Crystal; Symmetry; Theory; ε′(633 nm); ε2 at 633 nm
ScAgSn; P-62m; DFT (r2SCAN); 6.0; 23